Computed values

| Compound | Space group | Case | Theory | Remark | Result |
|---|---|---|---|---|---|
| HoCsSe2 | R-3m | - | r2SCAN | - | net magnetic moment μ 1.0 Bohr magnetons per atom |
| hexagonal ordered MnCoSi0.5Ge0.5 | #187 | SL with (m, n) = (1, 1) | AM05 | - | computed E_g 0.0 eV |
| tetragonal SnPdCu | #139 | - | HSE06 | doubtful: it includes the strain energy of another functional's geometry | E_f -0.4 eV per atom |
| orthorhombic PtNiPd2Si2 | #25 | SL with (m, n) = (3, 3) | r2SCAN+rVV10 | - | E_f -0.7 eV per atom |
| Ta2Rh2CuAu | P4mm | 2 + 2 superlattice | PET-OMAD-S (machine-learned potential) | - | E_f -0.4 eV per atom |
| tetragonal ordered Cr2Mn3Al0.5In0.5 | #123 | SL with (m, n) = (1, 1) | SOGGA | - | N(E) within ~0.4 eV of E_F 0.951 states/eV per atom |
| tetragonal PdNiSc2 | #123 | SL with (m, n) = (3, 3) | SevenNet-l3i5 (machine-learned potential) | - | cell volume per atom 17 Å3/atom |
| triclinic Hg3Cd3S4Se2 | #1 | SL with (m, n) = (1, 1) | HSE06 | - | energy at which optical absorption first reaches 10 per micrometre 2.310 eV; spectral reflectance at 589 nm 21.97 %; n(589 nm) 2.700; extinction coefficient at 589 nm 0.390; n(193 nm) 2.776; extinction coefficient at 193 nm 1.577 |
| orthorhombic Ni2Co2PtHf | #44 | SL with (m, n) = (3, 3) | SevenNet-0 (machine-learned potential) | - | E_f -0.5 eV per atom |
| CoPtNi | P-6m2 | - | EAM (force field) | - | K_0 236 GPa |
| monoclinic ordered Si0.5Ge0.5O2 | #4 | SL with (m, n) = (2, 2) | HSE06 | - | computed E_g 6.3 eV |
| orthorhombic ordered Hf0.5Zr0.5Nb | #35 | - | vdW-DF2 | - | N(E) within ~0.4 eV of E_F 1.621 states/eV per atom |
| trigonal Cu4YLaLi2P4 | #164 | SL with (m, n) = (2, 2) | AM05 | - | E_f -0.8 eV per atom |
| trigonal Rb2Sn2AsBi | #156 | - | AM05 | - | optical transition energy (median) 2.229 eV |
| hexagonal CdFrAs | #187 | - | r2SCAN+SOC | - | cell volume per atom 36 Å3/atom |
| orthorhombic W6CrV | #59 | SL with (m, n) = (2, 2) | SevenNet-0 (machine-learned potential) | - | K_0 290 GPa |